Simulation summary

We ran DFT (r2SCAN) on a largely disordered PtSc gate on ZrO2, with 4.5 interfacial O atoms per nm² (remark: a learned potential made the glass) and found that its work function of the parted electrode is 3.829 eV.
When BaO2 (001)/InP (100) is calculated with r2SCAN+rVV10, the work of separation is 0.48 J/m², the shortest distance across is 2.43 Å and the interface dipole is -0.98 eV.
When TiN(001) on TaN-ended Ta2N(11−21) (ε-Fe2N structure) is calculated with r2SCAN+rVV10, the work of separation is 3.39 J/m², the work of adhesion (at most twice the metal's surface energy) is 3.39 J/m², the contact angle is 26 degrees and the spacing is 2.07 Å.
We ran r2SCAN+rVV10 with HSE06 band edges on InGaAs2 (112) [zincblende (110)] covered by AgInS2 (110), coincidence cell 2 (remark: not checked against measurements) and found that its valence offset (film less substrate) is -0.95 eV and its conduction offset (film less substrate) is -0.06 eV.